DFT results

amorphous In-Ga-Zn-O (In:Ga:Zn = 2:1:3), O atom (bonded to 2 In and 1 Ga; 2.72 Å from the defect) at interstitial H (charge -1; as a hydroxyl; nearest metals In at 2.3 Å, In at 2.5 Å, Zn at 2.5 Å, Zn at 2.6 Å and Zn at 2.7 Å)
functional: r²SCAN
remark: not checked against measurements; a learned potential made the glass; metals trap two of the electrons, and in HSE06 such forms are almost never as stable as charge +1; without the cell's charged background, about 0.2 eV higher per unit of positive charge; with the core hole its sign may differ
initial-state O 1s core-level shift (CLS) from the mean O binding energy in the defect-free film: -0.14 eV
initial-state chemical shift of the O 1s XPS binding energy from the same atom's defect-free value: -0.19 eV

amorphous In₂O₃, O atom (bonded to 3 In; to 4 In without the defect; 1.56 Å from the defect) at interstitial H (charge -1; as a hydroxyl; nearest metals In at 2.5 Å, In at 2.6 Å, In at 2.8 Å, In at 2.9 Å and In at 3.3 Å)
functional: r²SCAN
remark: not checked against measurements; a learned potential made the glass; it may ionize in a larger cell; metals trap two of the electrons, and in HSE06 such forms are almost never as stable as charge +1; without the cell's charged background, about 0.2 eV higher per unit of positive charge; with the core hole its sign may differ
initial-state O 1s core-level shift (CLS) from the mean O binding energy in the defect-free film: -0.71 eV
initial-state chemical shift of the O 1s XPS binding energy from the same atom's defect-free value: -0.45 eV

amorphous InGaZnO₄, O atom (bonded to 1 In and 3 Zn; 3.72 Å from the defect) at an O vacancy (charge +2; the missing O was bonded to 1 In, 1 Ga and 2 Zn; nearest metals Zn at 2.2 Å, Zn at 2.4 Å, Ga at 2.5 Å, In at 2.6 Å and Ga at 3.5 Å)
functional: r²SCAN
remark: not checked against measurements; a learned potential made the glass; without the cell's charged background, about 0.2 eV higher per unit of positive charge; with the core hole its sign may differ
initial-state O 1s core-level shift (CLS) from the mean O binding energy in the defect-free film: 0.00 eV
initial-state chemical shift of the O 1s XPS binding energy from the same atom's defect-free value: 0.10 eV

amorphous In-Ga-O with In:Ga = 1:2, O atom (bonded to 3 Ga; 3.19 Å from the defect) at interstitial H (charge +1; as a hydroxyl; nearest metals Ga at 2.2 Å, Ga at 2.4 Å, Ga at 2.5 Å, In at 2.9 Å and Ga at 3.3 Å)
functional: r²SCAN
remark: not checked against measurements; a learned potential made the glass; without the cell's charged background, about 0.2 eV higher per unit of positive charge; with the core hole its sign may differ
initial-state O 1s core-level shift (CLS) from the mean O binding energy in the defect-free film: 0.08 eV
initial-state chemical shift of the O 1s XPS binding energy from the same atom's defect-free value: -0.14 eV

amorphous In-Zn-O with In:Zn = 5:1, O atom (bonded to 4 In; 3.00 Å from the defect) at an O vacancy holding one H (charge -1; as H on metal; the missing O was bonded to 3 In; nearest metals In at 1.9 Å, In at 2.0 Å, In at 3.4 Å, In at 3.5 Å and Zn at 3.5 Å)
functional: r²SCAN
remark: not checked against measurements; a learned potential made the glass; it may ionize in a larger cell; metals trap two of the electrons, and in HSE06 such forms are almost never as stable as charge +1; without the cell's charged background, about 0.2 eV higher per unit of positive charge; with the core hole its sign may differ
initial-state O 1s core-level shift (CLS) from the mean O binding energy in the defect-free film: 0.06 eV
initial-state chemical shift of the O 1s XPS binding energy from the same atom's defect-free value: 0.08 eV

amorphous In-Ga-Zn-O (In:Ga:Zn = 1:3:2), O atom (bonded to 1 Ga and 3 Zn; 3.22 Å from the defect) at interstitial H (charge -1; as a hydroxyl; nearest metals Ga at 2.5 Å, Zn at 2.5 Å, Zn at 2.6 Å, Ga at 2.7 Å and In at 2.9 Å)
functional: r²SCAN
remark: not checked against measurements; a learned potential made the glass; metals trap two of the electrons, and in HSE06 such forms are almost never as stable as charge +1; includes a lasting rearrangement of the glass; without the cell's charged background, about 0.2 eV higher per unit of positive charge; with the core hole its sign may differ
initial-state O 1s core-level shift (CLS) from the mean O binding energy in the defect-free film: 0.00 eV
initial-state chemical shift of the O 1s XPS binding energy from the same atom's defect-free value: -0.01 eV

amorphous In-Ga-Zn-O (In:Ga:Zn = 1:1:2), O atom (bonded to 1 In, 1 Ga and 1 Zn; to 1 In, 1 Ga and 2 Zn without the defect; 3.56 Å from the defect) at an O vacancy (charge +2; the missing O was bonded to 1 Ga and 3 Zn; nearest metals Zn at 2.1 Å, Zn at 2.3 Å, Ga at 2.9 Å, Zn at 2.9 Å and Zn at 3.4 Å)
functional: r²SCAN
remark: not checked against measurements; a learned potential made the glass; without the cell's charged background, about 0.2 eV higher per unit of positive charge; with the core hole its sign may differ
initial-state O 1s core-level shift (CLS) from the mean O binding energy in the defect-free film: 0.17 eV
initial-state chemical shift of the O 1s XPS binding energy from the same atom's defect-free value: -0.30 eV

amorphous In-Ga-Zn-O (In:Ga:Zn = 1:3:6), O atom (bonded to 2 Ga and 1 Zn; 3.17 Å from the defect) at an O vacancy (charge +2; the missing O was bonded to 1 Ga and 3 Zn; nearest metals Zn at 2.0 Å, Zn at 2.1 Å, Zn at 2.1 Å, Ga at 2.5 Å and Zn at 3.2 Å)
functional: r²SCAN
remark: not checked against measurements; a learned potential made the glass; without the cell's charged background, about 0.2 eV higher per unit of positive charge; with the core hole its sign may differ
initial-state O 1s core-level shift (CLS) from the mean O binding energy in the defect-free film: 0.14 eV
initial-state chemical shift of the O 1s XPS binding energy from the same atom's defect-free value: 0.03 eV

amorphous In-Ga-Zn-O (In:Ga:Zn = 3:1:1), O atom (bonded to 3 In and 1 Ga; 3.02 Å from the defect) at interstitial H (charge -1; as a hydroxyl; nearest metals Ga at 2.5 Å, In at 2.7 Å, Ga at 2.7 Å, In at 2.9 Å and Ga at 3.1 Å)
functional: r²SCAN
remark: not checked against measurements; a learned potential made the glass; it may ionize in a larger cell; metals trap two of the electrons, and in HSE06 such forms are almost never as stable as charge +1; includes a lasting rearrangement of the glass; without the cell's charged background, about 0.2 eV higher per unit of positive charge; with the core hole its sign may differ
initial-state O 1s core-level shift (CLS) from the mean O binding energy in the defect-free film: 0.14 eV
initial-state chemical shift of the O 1s XPS binding energy from the same atom's defect-free value: -0.32 eV

amorphous In-Ga-Zn-O (In:Ga:Zn = 1:4:1), O atom (bonded to 2 Ga and 1 Zn; 3.75 Å from the defect) at interstitial H (charge -1; as a hydroxyl; nearest metals Ga at 2.4 Å, Zn at 2.4 Å, Ga at 2.5 Å, Ga at 2.5 Å and In at 2.8 Å)
functional: r²SCAN
remark: not checked against measurements; a learned potential made the glass; metals trap two of the electrons, and in HSE06 such forms are almost never as stable as charge +1; without the cell's charged background, about 0.2 eV higher per unit of positive charge; with the core hole its sign may differ
initial-state O 1s core-level shift (CLS) from the mean O binding energy in the defect-free film: -0.26 eV
initial-state chemical shift of the O 1s XPS binding energy from the same atom's defect-free value: -0.19 eV

amorphous In-Ga-Zn-O (In:Ga:Zn = 2:1:1), O atom (bonded to 2 In, 1 Ga and 1 Zn; 3.93 Å from the defect) at interstitial H (charge -1; as a hydroxyl; nearest metals Zn at 2.6 Å, Ga at 2.7 Å, In at 2.7 Å, In at 2.7 Å and Zn at 3.1 Å)
functional: r²SCAN
remark: not checked against measurements; a learned potential made the glass; it may ionize in a larger cell; metals trap two of the electrons, and in HSE06 such forms are almost never as stable as charge +1; without the cell's charged background, about 0.2 eV higher per unit of positive charge; with the core hole its sign may differ
initial-state O 1s core-level shift (CLS) from the mean O binding energy in the defect-free film: 0.47 eV
initial-state chemical shift of the O 1s XPS binding energy from the same atom's defect-free value: -0.16 eV

amorphous In-Ga-Zn-O (In:Ga:Zn = 4:1:1), O atom (neighbours Zn at 2.08 Å (which has 5 O), In at 2.10 Å (6 O), In at 2.14 Å (6 O), In at 2.30 Å (6 O)), quenched, defect-free, sample ID 5
functional: r²SCAN
remark: not checked against measurements; a learned potential made the glass
initial-state O 1s core-level shift (CLS) from the mean O binding energy in the defect-free film: -0.26 eV

amorphous In-Ga-Zn oxide (In:Ga:Zn = 3:2:1), O atom (neighbours Ga at 1.89 Å (which has 4 O), Ga at 1.90 Å (3 O), In at 2.14 Å (5 O), In at 2.45 Å (6 O); 2.51 Å from the defect) at an O vacancy holding one H (charge +1; as H on metal; the missing O was bonded to 2 In and 2 Ga; nearest metals Ga at 1.8 Å, Ga at 2.1 Å, In at 2.5 Å, In at 2.6 Å and In at 3.6 Å)
functional: r²SCAN
remark: not checked against measurements; a learned potential made the glass; without the cell's charged background, about 0.2 eV higher per unit of positive charge; with the core hole its sign may differ
initial-state O 1s core-level shift (CLS) from the mean O binding energy in the defect-free film: 0.70 eV
initial-state chemical shift of the O 1s XPS binding energy from the same atom's defect-free value: 0.34 eV

amorphous In-Ga-Zn oxide (In:Ga:Zn = 1:1:4), O atom (bonded to 1 In and 3 Zn; 3.97 Å from the defect) at an O vacancy with one H 3.8 Å away (charge -1; as H on metal; the missing O was bonded to 1 In, 1 Ga and 2 Zn; the metals nearest to the vacant site are Zn at 1.6 Å, In at 1.6 Å, Zn at 2.1 Å, Zn at 2.4 Å and Ga at 2.9 Å)
functional: r²SCAN
remark: not checked against measurements; a learned potential made the glass; it may ionize in a larger cell; metals trap two of the electrons, and in HSE06 such forms are almost never as stable as charge +1; without the cell's charged background, about 0.2 eV higher per unit of positive charge; with the core hole its sign may differ
initial-state O 1s core-level shift (CLS) from the mean O binding energy in the defect-free film: -0.38 eV
initial-state chemical shift of the O 1s XPS binding energy from the same atom's defect-free value: 0.02 eV

amorphous In-Ga oxide (In:Ga = 1:5), O atom (bonded to 3 Ga; 2.60 Å from the defect) at interstitial H (charge +1; as a hydroxyl; nearest metals Ga at 2.3 Å, In at 2.6 Å, Ga at 2.7 Å, In at 2.9 Å and In at 2.9 Å)
functional: r²SCAN
remark: not checked against measurements; a learned potential made the glass; without the cell's charged background, about 0.2 eV higher per unit of positive charge; with the core hole its sign may differ
initial-state O 1s core-level shift (CLS) from the mean O binding energy in the defect-free film: -0.24 eV
initial-state chemical shift of the O 1s XPS binding energy from the same atom's defect-free value: 0.11 eV

amorphous In-Ga-O with In:Ga = 1:1, O atom (bonded to 3 Ga; 3.01 Å from the defect) at an O vacancy (charge +2; the missing O was bonded to 1 In and 2 Ga; nearest metals Ga at 1.9 Å, Ga at 2.1 Å, In at 2.4 Å, In at 3.4 Å and In at 3.6 Å)
functional: r²SCAN
remark: not checked against measurements; a learned potential made the glass; without the cell's charged background, about 0.2 eV higher per unit of positive charge; with the core hole its sign may differ
initial-state O 1s core-level shift (CLS) from the mean O binding energy in the defect-free film: 0.89 eV
initial-state chemical shift of the O 1s XPS binding energy from the same atom's defect-free value: 0.21 eV